Simulation summary

Q: What does AM05 give for CuAl (Pm-3m)?
A: The N(E) within ~0.2 eV of EF is 0.320 states/eV per atom and the mean magnitude of the group velocity on the Fermi surface is 8.399 10⁵ m/s.

Q: What does PET-OMAD-S (machine-learned potential) give for trigonal NbGaC2 (No. 164)?
A: The compression modulus is 173 GPa.

Task: estimate the r2SCAN+D3(BJ) result for trigonal TaWS2Se2 (No. 156) (+0.5% (0001) biaxial strain).
Answer: lattice constant a 3.324 Å, unit-cell parameter c 25.28 Å, ρ_calc 8.059 g cm⁻³, mean nearest-neighbour (NN) spacing 2.493 Å, shortest center-to-vertex distance in the Se coordination polyhedron 2.543 Å and longest Se–neighbour distance in the first coordination sphere 2.580 Å

Q: What does hybrid DFT (HSE06) give for trigonal MgCdZn2S4 (No. 156)?
A: The calculated energy band gap is 2.65 eV.

Q: What does DFT (r2SCAN) give for cubic Ta3Al (No. 223)?
A: The volume is 17.4 Å³ per atom.

Q: What does PBE+rVV10L give for Sn4SiGe3 (P3m1) (+3% biaxial strain in the (0001) plane)?
A: The calculated energy band gap is 0.00 eV.

Q: What does DFT (r2SCAN) give for hexagonal W3MoSe8 (No. 187) (in the unit cell of W3MoS8)?
A: The orientationally averaged effective hole mass (harmonic average) is 0.856 m0.

Task: estimate the SevenNet-0 (machine-learned potential) result for In2Al4AsPSb4 (P3m1).
Answer: volume 29.1 Å³ per atom